Computed values

scalar-relativistic r²SCAN gives an isolated pair of neutral Mn and Au atoms (lowest electronic state found, spin-unrestricted) a N↑ − N↓ at 0.3 Å separation of 0.00, a N↑ − N↓ at 0.35 Å separation of 0.00, a N↑ − N↓ at 0.4 Å separation of 0.00, a N↑ − N↓ at 0.45 Å separation of 0.00, a N↑ − N↓ at 0.5 Å separation of 2 and a N↑ − N↓ at 0.7 Å separation of 2.
r2SCAN predicts that N at the coincidence interface of Ir(111) with N-terminated wurtzite AlN(000-1) (one solute atom per 0.77 nm², with AlN strained 1% and 1% to fit a 4:3 surface-cell match at 30° rotation) (remark: not checked against measurements; an idealized interface, with no sites tried inside the AlN; includes a transfer of charge that parted faces wouldn't have) has an EFS^seg, bulk Ir interstitial site to AlN fracture surface (negative if bound) of -2.74 eV.
HSE06 on r²SCAN geometries gives a Zn atom (bonded to 5 O at 1.90 to 2.47 Å) in amorphous In-Ga-Zn-O (In:Ga:Zn = 2:2:1) (defect-free, melt-quenched sample 6) (remark: such values missed their lab check; a learned potential made the glass; the sign means little, as η is near 1) a ⁶⁷Zn quadrupolar coupling constant C_Q of 31.7 MHz.
HSE06 predicts that a vacancy of Be next to interstitial H in wurtzite BeO [P63mc] (in its lowest form at each charge) (remark: not checked against measurements) has a ΔEf (q = +1, EF = E_VBM) at a hydrostatic volume change ΔV/V0 = -1.5% of 72 meV, a ΔEf (q = +1, EF = E_VBM) at a hydrostatic volume change ΔV/V0 = +1.5% of -79 meV, a strain-induced shift in formation energy under -2% in-plane biaxial strain on (001), q = +1, EF = E_VBM of 122 meV, a strain-induced shift in formation energy under +2% in-plane biaxial strain on (001), q = +1, EF = E_VBM of -87 meV, a strain-induced shift in formation energy for the lowest-energy defect orientation, uniaxial stress along [100], -1% strain, q = +1, EF = E_VBM of 7 meV and a strain-induced shift in formation energy for the lowest-energy defect orientation, uniaxial stress along [100], +1% strain, q = +1, EF = E_VBM of -23 meV.
CCSD(T)//ωB97X-D3(BJ) gives gaseous GeF3Br (name: bromotrifluorogermane) an IP_vert of 12.36 eV.
rev-vdW-DF2 gives CH2NH* dissociation to CH2N* + H* at the (111) surface of molybdenum a N-H bond length in the transition state (breaking bond) of 1.45 angstrom, an abs(ν_imag) at the TS, rigid slab of 1307 1/cm, a Bader charge on the adsorbate in the transition state (net) of -1.03 e and a ZPE(TS) − ZPE(reactant state) of -0.19 eV.
scalar-relativistic r²SCAN predicts that a neutral Te atom interacting with a neutral Xe atom in vacuum (lowest state found, impact parameter b = 0, vs. Ecm) (remark: not checked against measurements) has a classical turning point at 1 eV of 2.660 angstrom, a classical turning point at 3 eV of 2.268 angstrom, a classical turning point at 10 eV of 1.956 angstrom, a classical turning point at 30 eV of 1.661 angstrom, a classical turning point at 100 eV of 1.320 angstrom and a classical turning point at 300 eV of 1.027 angstrom.
HSE06 on r²SCAN geometries gives InP (space group F-43m) doped with Sn to 1.2×10²¹ cm⁻³ (6.25% substitution of In) (non-SOC calculation, ordered array of charge-neutral dopants, undoped r2SCAN+rVV10 cell parameters) (remark: not checked against measurements) a Sn contribution to the conduction band minimum of 6.9 % and a CBM spin splitting (minority − majority) of 0.102 eV.